formula; symmetry; theory; remark; excess enthalpy over a mechanical mixture of I4/m Ba2CaWO6 and I4/m Sr2CaWO6 [meV atom⁻¹]
BaSrCaWO6; I-4, tetragonal; WC; doubtful: it includes the strain energy of another functional's geometry; 4.596